According to r2SCAN+rVV10, Tl2MnSiSe4 (I-42m, No. 121) has a 4p orbital population per Se atom (occupied states) of 4.6 and a band center ε_4p − E_VBM of occupied Se states of -2.35 eV.
At the r2SCAN+U level, NiV3(PO4)6 (P1, No. 1) shows a 3d orbital population per Ni atom (occupied states) of 8.0, a band center ε_3d − E_VBM of occupied Ni states of -3.14 eV, a 3d orbital population per V atom (occupied states) of 2.8, a band center ε_3d − E_VBM of occupied V states of -4.70 eV, a 3p orbital population per P atom (occupied states) of 1.0 and a band center ε_3p − E_VBM of occupied P states of -5.51 eV.
According to r2SCAN, SrNi2GeP (I4mm, No. 107) has a 3d orbital population per Ni atom (occupied states) of 8.9, an E_F-referenced center of mass of the occupied Ni 3d partial DOS of -2.23 eV, a 4s orbital population per Ge atom (occupied states) of 1.6, an E_F-referenced center of mass of the occupied Ge 4s partial DOS of -9.04 eV, a 4p orbital population per Ge atom (occupied states) of 3.3 and an E_F-referenced center of mass of the occupied Ge 4p partial DOS of -3.22 eV.
According to r2SCAN, ScAuAl (P-62c, No. 190) has a 3d orbital population per Sc atom (occupied states) of 1.8, an E_F-referenced center of mass of the occupied Sc 3d partial DOS of -2.19 eV, a 5d orbital population per Au atom (occupied states) of 9.5, an E_F-referenced center of mass of the occupied Au 5d partial DOS of -5.68 eV, a 3p orbital population per Al atom (occupied states) of 2.6 and an E_F-referenced center of mass of the occupied Al 3p partial DOS of -3.09 eV.
At the r2SCAN level, NbPd4In (C2/m) shows a 4d orbital population per Nb atom (occupied states) of 4.0, an E_F-referenced center of mass of the occupied Nb 4d partial DOS of -2.62 eV, a 4d orbital population per Pd atom (occupied states) of 9.3, an E_F-referenced center of mass of the occupied Pd 4d partial DOS of -3.14 eV, a 5s orbital population per In atom (occupied states) of 1.0 and an E_F-referenced center of mass of the occupied In 5s partial DOS of -6.58 eV.
According to r2SCAN, SrAg2GaAl (Imm2, No. 44) has a 3p orbital population per Al atom (occupied states) of 2.5 and an E_F-referenced center of mass of the occupied Al 3p partial DOS of -2.60 eV.
According to r2SCAN, Pd2HfGe (Cmcm, No. 63) has a 4p orbital population per Ge atom (occupied states) of 3.0 and an E_F-referenced center of mass of the occupied Ge 4p partial DOS of -4.04 eV.
According to r2SCAN, UCr5P3 (P2_1/m, No. 11) has a 6d orbital population per U atom (occupied states) of 3.0, a 5f orbital population per U atom (occupied states) of 3.0, an E_F-referenced center of mass of the occupied U 5f partial DOS of -0.91 eV, a 3d orbital population per Cr atom (occupied states) of 5.1, an E_F-referenced center of mass of the occupied Cr 3d partial DOS of -2.40 eV and a 3p orbital population per P atom (occupied states) of 3.7.
According to r2SCAN, NbW3Mo8 (Cmmm, No. 65) has a 4d orbital population per Nb atom (occupied states) of 4.1, an E_F-referenced center of mass of the occupied Nb 4d partial DOS of -2.64 eV, a 5d orbital population per W atom (occupied states) of 4.9, an E_F-referenced center of mass of the occupied W 5d partial DOS of -3.12 eV, a 4d orbital population per Mo atom (occupied states) of 5.2 and an E_F-referenced center of mass of the occupied Mo 4d partial DOS of -2.87 eV.
According to r2SCAN, Sr2Ga3Al4Ge (P-4m2, No. 115) has a 4s orbital population per Ge atom (occupied states) of 1.4, an E_F-referenced center of mass of the occupied Ge 4s partial DOS of -8.54 eV, a 4p orbital population per Ge atom (occupied states) of 2.9 and an E_F-referenced center of mass of the occupied Ge 4p partial DOS of -3.55 eV.
At the r2SCAN level, Ag8Ga2Al3 (C2/m, No. 12) shows a 3p orbital population per Al atom (occupied states) of 2.4 and an E_F-referenced center of mass of the occupied Al 3p partial DOS of -4.05 eV.
At the r2SCAN+rVV10 level, Sr3Ce2UP6 (C2/m, No. 12) shows a 3p orbital population per P atom (occupied states) of 4.1 and an E_F-referenced center of mass of the occupied P 3p partial DOS of -1.82 eV.
At the r2SCAN level, Mg3TiNi2 (Fd-3m, No. 227) shows a 3d orbital population per Ti atom (occupied states) of 3.2, an E_F-referenced center of mass of the occupied Ti 3d partial DOS of -1.93 eV, a 3d orbital population per Ni atom (occupied states) of 8.9 and an E_F-referenced center of mass of the occupied Ni 3d partial DOS of -2.04 eV.
According to r2SCAN, VNi2Pt2 (C2/c, No. 15) has a 3d orbital population per V atom (occupied states) of 3.8, an E_F-referenced center of mass of the occupied V 3d partial DOS of -2.43 eV, a 3d orbital population per Ni atom (occupied states) of 8.8, an E_F-referenced center of mass of the occupied Ni 3d partial DOS of -1.79 eV, a 5d orbital population per Pt atom (occupied states) of 8.9 and an E_F-referenced center of mass of the occupied Pt 5d partial DOS of -4.09 eV.
According to r2SCAN+rVV10, Bi2Ge2S5 (P-3m1, No. 164) has a 6s orbital population per Bi atom (occupied states) of 2.0, a band center ε_6s − E_VBM of occupied Bi states of -10.55 eV, a 6p orbital population per Bi atom (occupied states) of 2.2, a 4s orbital population per Ge atom (occupied states) of 1.9, a band center ε_4s − E_VBM of occupied Ge states of -6.69 eV and a 4p orbital population per Ge atom (occupied states) of 1.8.
At the r2SCAN level, MgAg8Ga4 (C2/m, No. 12) shows a 4d orbital population per Ag atom (occupied states) of 9.8, an E_F-referenced center of mass of the occupied Ag 4d partial DOS of -5.32 eV, a 4s orbital population per Ga atom (occupied states) of 1.4, an E_F-referenced center of mass of the occupied Ga 4s partial DOS of -6.36 eV, a 4p orbital population per Ga atom (occupied states) of 2.6 and an E_F-referenced center of mass of the occupied Ga 4p partial DOS of -3.47 eV.
At the r2SCAN+rVV10 level, BiInSe (Pnma, No. 62) shows a 6s orbital population per Bi atom (occupied states) of 1.8, a band center ε_6s − E_VBM of occupied Bi states of -10.10 eV, a 6p orbital population per Bi atom (occupied states) of 3.1, a band center ε_6p − E_VBM of occupied Bi states of -1.82 eV, a 5s orbital population per In atom (occupied states) of 1.2 and a band center ε_5s − E_VBM of occupied In states of -5.30 eV.
At the r2SCAN level, Nb12IrAu3 (Pmmm, No. 47) shows a 4d orbital population per Nb atom (occupied states) of 4.3, an E_F-referenced center of mass of the occupied Nb 4d partial DOS of -2.16 eV, a 5d orbital population per Ir atom (occupied states) of 7.7, an E_F-referenced center of mass of the occupied Ir 5d partial DOS of -3.59 eV, a 5d orbital population per Au atom (occupied states) of 9.4 and an E_F-referenced center of mass of the occupied Au 5d partial DOS of -5.74 eV.
At the r2SCAN level, NiRuGaAl (F-43m) shows a 3d orbital population per Ni atom (occupied states) of 8.9, an E_F-referenced center of mass of the occupied Ni 3d partial DOS of -2.54 eV, a 4d orbital population per Ru atom (occupied states) of 7.7, an E_F-referenced center of mass of the occupied Ru 4d partial DOS of -2.84 eV, a 4s orbital population per Ga atom (occupied states) of 1.0 and an E_F-referenced center of mass of the occupied Ga 4s partial DOS of -8.31 eV.
At the r2SCAN level, Pd2Cu3 (C2/m, No. 12) shows a 4d orbital population per Pd atom (occupied states) of 9.5, an E_F-referenced center of mass of the occupied Pd 4d partial DOS of -2.84 eV, a 3d orbital population per Cu atom (occupied states) of 9.8 and an E_F-referenced center of mass of the occupied Cu 3d partial DOS of -2.45 eV.
At the r2SCAN+rVV10 level, C10H10BaO8S2 (C2/c, No. 15) shows a 5p orbital population per Ba atom (occupied states) of 6.0, a band center ε_5p − E_VBM of occupied Ba states of -10.68 eV, a 1s orbital population per H atom (occupied states) of 0.6, a band center ε_1s − E_VBM of occupied H states of -6.03 eV, a 2p orbital population per C atom (occupied states) of 2.9 and a band center ε_2p − E_VBM of occupied C states of -4.58 eV.
According to r2SCAN, MnPd8Ga2 (C2/m, No. 12) has a 3d orbital population per Mn atom (occupied states) of 5.4, an E_F-referenced center of mass of the occupied Mn 3d partial DOS of -3.12 eV, a 4d orbital population per Pd atom (occupied states) of 9.4, an E_F-referenced center of mass of the occupied Pd 4d partial DOS of -2.78 eV, a 4s orbital population per Ga atom (occupied states) of 1.1 and an E_F-referenced center of mass of the occupied Ga 4s partial DOS of -7.18 eV.
At the r2SCAN level, Hf2TiNi3PdAs4 (Pm) shows a 4d orbital population per Pd atom (occupied states) of 9.2, an E_F-referenced center of mass of the occupied Pd 4d partial DOS of -3.91 eV, a 4s orbital population per As atom (occupied states) of 1.5, an E_F-referenced center of mass of the occupied As 4s partial DOS of -12.34 eV, a 4p orbital population per As atom (occupied states) of 3.8 and an E_F-referenced center of mass of the occupied As 4p partial DOS of -4.50 eV.
According to r2SCAN, Co2VGe (Fm-3m, No. 225) has a 3d orbital population per Co atom (occupied states) of 7.9, an E_F-referenced center of mass of the occupied Co 3d partial DOS of -2.75 eV, a 3d orbital population per V atom (occupied states) of 4.0, an E_F-referenced center of mass of the occupied V 3d partial DOS of -2.60 eV, a 4s orbital population per Ge atom (occupied states) of 1.4 and an E_F-referenced center of mass of the occupied Ge 4s partial DOS of -10.71 eV.
According to r2SCAN, CaPdSn (P-62m, No. 189) has a 4d orbital population per Pd atom (occupied states) of 9.5, an E_F-referenced center of mass of the occupied Pd 4d partial DOS of -3.22 eV, a 5s orbital population per Sn atom (occupied states) of 1.6, an E_F-referenced center of mass of the occupied Sn 5s partial DOS of -7.39 eV, a 5p orbital population per Sn atom (occupied states) of 3.2 and an E_F-referenced center of mass of the occupied Sn 5p partial DOS of -2.62 eV.
At the r2SCAN+rVV10 level, Hg(PF6)Br (P1) shows a 2p orbital population per F atom (occupied states) of 5.6 and a band center ε_2p − E_VBM of occupied F states of -3.72 eV.
At the r2SCAN level, La2Ag6In (P-3m1) shows a 5d orbital population per La atom (occupied states) of 2.2, an E_F-referenced center of mass of the occupied La 5d partial DOS of -2.12 eV, a 4f orbital population per La atom (occupied states) of 0.1, an E_F-referenced center of mass of the occupied La 4f partial DOS of -1.90 eV, a 4d orbital population per Ag atom (occupied states) of 9.8 and an E_F-referenced center of mass of the occupied Ag 4d partial DOS of -4.96 eV.
According to r2SCAN, La2MgCo2 (P4/mbm, No. 127) has a 5d orbital population per La atom (occupied states) of 2.6, an E_F-referenced center of mass of the occupied La 5d partial DOS of -1.75 eV, a 4f orbital population per La atom (occupied states) of 0.2, an E_F-referenced center of mass of the occupied La 4f partial DOS of -1.19 eV, a 3d orbital population per Co atom (occupied states) of 7.8 and an E_F-referenced center of mass of the occupied Co 3d partial DOS of -2.00 eV.
At the r2SCAN level, Mo5CrGa2 (P-4m2) shows a 4p orbital population per Ga atom (occupied states) of 2.3 and an E_F-referenced center of mass of the occupied Ga 4p partial DOS of -3.41 eV.
At the r2SCAN+U level, orthorhombic NH4MnF3 perovskite shows a 2p orbital population per F atom (occupied states) of 5.7 and a band center ε_2p − E_VBM of occupied F states of -3.94 eV.
At the r2SCAN level, ZrGeAs (P4/nmm, No. 129) shows a 4p orbital population per As atom (occupied states) of 3.6 and an E_F-referenced center of mass of the occupied As 4p partial DOS of -2.56 eV.
At the r2SCAN+rVV10 level, Sr5Ga2As6 (Pbam, No. 55) shows a 4s orbital population per Ga atom (occupied states) of 1.1, a band center ε_4s − E_VBM of occupied Ga states of -7.06 eV, a 4p orbital population per Ga atom (occupied states) of 2.0, a 4s orbital population per As atom (occupied states) of 1.7, a band center ε_4s − E_VBM of occupied As states of -10.41 eV and a 4p orbital population per As atom (occupied states) of 4.3.